First-principles data

Rb2SrMgBi2 (P-4m2), on the lattice of Cs2SrMgBi2 | MACE-MPA-0 (machine-learned potential) (remark: without LO-TO splitting) | ω_max(Γ): 149 1/cm
InGa3P3Sb (R3m) | DFT-LDA (remark: without LO-TO splitting) | ω_max(Γ): 368 1/cm
V2AlC MAX phase (P63/mmc), +3% uniaxial strain along [1-100] | r2SCAN meta-GGA (remark: without LO-TO splitting) | ω_max(Γ): 703 1/cm
L12 Fe3Ge, -0.8% biaxial strain in the (001) plane | r2SCAN meta-GGA (remark: without LO-TO splitting) | ω_max(Γ): 304 1/cm
Cu2GaAlTe4 (I-4) | r2SCAN meta-GGA (remark: without LO-TO splitting) | ω_max(Γ): 303 1/cm
NbS (niobium(II) sulfide) (No. 187) | r2SCAN meta-GGA (remark: without LO-TO splitting) | ω_max(Γ): 365 1/cm
LaAu4 (I4/mmm) | HSE06 hybrid DFT (remark: without LO-TO splitting) | ω_max(Γ): 164 1/cm
Hg3Mg3Se5Te (P3m1) | DFT (PBEsol) (remark: without LO-TO splitting) | ω_max(Γ): 305 1/cm
TiNiAl2 (P4/mmm) | r2SCAN meta-GGA (remark: without LO-TO splitting) | ω_max(Γ): 412 1/cm
InSiTe3 (No. 162) | rVV10 (remark: without LO-TO splitting) | ω_max(Γ): 455 1/cm
A15 V3Sb | r2SCAN meta-GGA (remark: doubtful; without LO-TO splitting) | ω_max(Γ): 278 1/cm
MgPtGa3 (I4mm) | DFT (PBEsol) (remark: without LO-TO splitting) | ω_max(Γ): 240 1/cm
CaB2TiO6 (No. 167) | HISS+SOC (remark: without LO-TO splitting) | ω_max(Γ): 1285 1/cm
GaAlS3 (R3c) | DFT-LDA (remark: without LO-TO splitting) | ω_max(Γ): 402 1/cm
Li2ZnSiS2Se2 (C2) | r2SCAN meta-GGA (remark: without LO-TO splitting) | ω_max(Γ): 512 1/cm
GaNbO4 (gallium orthoniobate) (No. 12) | DFT (PBEsol) (remark: without LO-TO splitting) | ω_max(Γ): 904 1/cm
SnCu2Te3 (No. 44), at 3 GPa | r2SCAN meta-GGA (remark: without LO-TO splitting) | ω_max(Γ): 200 1/cm
Ir4Nb (No. 87) | PET-OMat-S (machine-learned potential) (remark: without LO-TO splitting) | ω_max(Γ): 191 1/cm
InCu2TlCl6 (No. 148), at 1 GPa | r2SCAN meta-GGA (remark: without LO-TO splitting) | ω_max(Γ): 292 1/cm
In2SSeTe (Cm) | PET-OMat-S+D3(BJ) (machine-learned potential) (remark: without LO-TO splitting) | ω_max(Γ): 279 1/cm
NiScC2 (No. 38) | HSE06 hybrid DFT (remark: without LO-TO splitting) | ω_max(Γ): 1422 1/cm
In4AuNiCa2 (No. 38) | MACE-MPA-0 (machine-learned potential) (remark: without LO-TO splitting) | ω_max(Γ): 161 1/cm
ordered Zr0.5Ti0.5Te2 (No. 12) | rVV10 (remark: without LO-TO splitting) | ω_max(Γ): 228 1/cm
ZnAu3 (No. 123) | vdW-DF-cx (remark: without LO-TO splitting) | ω_max(Γ): 176 1/cm
Ni5Ag (P4/mmm), on the lattice of Ni5Cu | MACE-MPA-0 (machine-learned potential) (remark: without LO-TO splitting) | ω_max(Γ): 305 1/cm
Al3Pt2 (No. 164) | optB88-vdW (remark: without LO-TO splitting) | ω_max(Γ): 339 1/cm
A15 AuTa3, -0.5% uniaxial strain along [001] | MACE-MPA-0 (machine-learned potential) (remark: without LO-TO splitting) | ω_max(Γ): 89 1/cm
SrYScTe4 (P2/m), +0.8% biaxial strain in the (001) plane | r2SCAN meta-GGA (remark: without LO-TO splitting) | ω_max(Γ): 220 1/cm
CuV3 (No. 65) | DFT-LDA (remark: without LO-TO splitting) | ω_max(Γ): 283 1/cm
ordered Cd0.4Mg0.6S0.4Te0.6 (No. 160), +2% biaxial strain in the (0001) plane | HSE06 hybrid DFT (remark: without LO-TO splitting) | ω_max(Γ): 307 1/cm
CdSrCs2Cl6 (No. 225) | PET-OMAD-S (machine-learned potential) (remark: without LO-TO splitting) | ω_max(Γ): 281 1/cm
ordered Ga0.75Al0.25As0.5Sb0.5 (No. 160), +2% uniaxial strain along [1-100], other dimensions held | GAM (remark: without LO-TO splitting) | ω_max(Γ): 322 1/cm